DFT results

compound	symmetry	functional	result
LuCoC	P42/mmc	DFT (r2SCAN)	electric field gradient (EFG) V$_{zz}$ at lutetium nuclei -7.11 ×10²¹ V/m²; Lu quadrupolar asymmetry parameter η$_Q$ 0.05; magnitude of C$_Q$(Lu) 600 MHz; highest Lu NQR frequency 129 MHz; electric field gradient (EFG) V$_{zz}$ at cobalt nuclei -11.8 ×10²¹ V/m²; Co quadrupolar asymmetry parameter η$_Q$ 0.13
lead sulphide	P6$_3$mc	r2SCAN+rVV10	electric field gradient (EFG) V$_{zz}$ at lead nuclei -4.14 ×10²¹ V/m²; Pb quadrupolar asymmetry parameter η$_Q$ 0.00; electric field gradient (EFG) V$_{zz}$ at sulfur nuclei 1.68 ×10²¹ V/m²; S quadrupolar asymmetry parameter η$_Q$ 0.00; magnitude of C$_Q$(S) 2.82 MHz; highest S NQR frequency 1.41 MHz
Ag$_2$Cr$_2$GeS$_6$	C2/m	DFT (r2SCAN)	electric field gradient (EFG) V$_{zz}$ at silver nuclei -20.6 ×10²¹ V/m²; Ag quadrupolar asymmetry parameter η$_Q$ 0.04; electric field gradient (EFG) V$_{zz}$ at chromium nuclei 1.40 ×10²¹ V/m²; Cr quadrupolar asymmetry parameter η$_Q$ 0.28; magnitude of C$_Q$(Cr) 5.09 MHz; highest Cr NQR frequency 2.58 MHz
GaGeAsS	P3m1	r2SCAN+rVV10	electric field gradient (EFG) V$_{zz}$ at gallium nuclei -6.64 ×10²¹ V/m²; Ga quadrupolar asymmetry parameter η$_Q$ 0.00; magnitude of C$_Q$(Ga) 27.5 MHz; highest Ga NQR frequency 13.7 MHz; electric field gradient (EFG) V$_{zz}$ at germanium nuclei -3.83 ×10²¹ V/m²; Ge quadrupolar asymmetry parameter η$_Q$ 0.00